r2SCAN predicts that Hf2Cu on β-Ga2O3(100) has an interfacial energy of -3.71 J m-2.
r²SCAN+rVV10 predicts that Ru(0001) on MgSiN2(100) (β-NaFeO2 structure) has a vertical distance across the interface of 1.93 Å.
r²SCAN+rVV10 with HSE06 band edges gives P-4m2 InGaP2(100) [zincblende (110)] on Fddd Sc2Te3(001) a valence band lineup (InGaP2 measured from Sc2Te3) of -0.80 eV and a conduction band lineup (InGaP2 measured from Sc2Te3) of 0.65 eV.
r²SCAN+rVV10 with HSE06 band edges predicts that the Zn(0001)/AlN(10−10) interface has an electron Schottky barrier of 2.68 eV.
r²SCAN+rVV10 predicts that C2/c Pd5B2(11-1) on I4/mmm WSi2(001) has an ideal work of separation of 3.57 J m-2, a closest atomic contact across the interface of 2.14 Å and a Φ(Pd5B2) − Φ(WSi2) of 0.23 eV.
r2SCAN gives the interface between crystalline NbTiC2 and amorphous HfO2, with 2 O/nm² at the interface (remark: a learned potential made the glass) a vacuum WF of the gate electrode with the dielectric removed of 5.742 eV and a work per unit area to separate the interface without relaxation of 3.673 J m-2.
r2SCAN predicts that Ga on diamond(111) has an interfacial energy of 3.33 J m-2.
r²SCAN+rVV10 with HSE06 band edges predicts that a NaTmS2(10-14)/SrBi2Ta2O9(100) junction (remark: 4f levels left out) has a valence band lineup (NaTmS2 measured from SrBi2Ta2O9) of 1.46 eV and a conduction band lineup (NaTmS2 measured from SrBi2Ta2O9) of 0.89 eV.